According to PBE+D3(BJ), hexagonal SbVAs2F2 in P-6m2 has an atomic volume of 17 A^3/atom.
According to PET-OMat-S (machine-learned potential), monoclinic In3AlP2As2 in Cm ((001) plane strained biaxially by +1%) has an atomic volume of 27 A^3/atom.
At the DFT (PBEsol) level, rhombohedral MgZnSe2 in R3m (at a pressure of 6 GPa) shows a relative volume variation of -8.549 %.
At the DFT-LDA level, NaRb3H4 in Pmmm shows an atomic volume of 22 A^3/atom.
According to PET-MAD-S 1.6 (machine-learned potential), triclinic SiGeSeS3 in P1 has a softest optical mode frequency at q = 0 (negative if unstable) of 82.23 1/cm.
At the PET-OMAD-S (machine-learned potential) level, trigonal Ti3CN2 in P-3m1 shows a formation energy from the elements of -1.7 eV atom⁻¹.
At the DFT (PBE) level, tetragonal calcium titanium trioxide ((001) plane strained biaxially by -1%) shows an E_strained − E_unstrained of 2.253 meV atom⁻¹ and a ⟨σ∥⟩ (tension positive) of -3.101 GPa.
At the DFT (PBEsol) level, a 2D slab of carbon (C) (-3% equibiaxial in-plane strain) shows an E_strained − E_unstrained of 67.46 meV atom⁻¹ and an average in-plane stress σ2D (+ tensile, − compressive) of -14.63 N/m.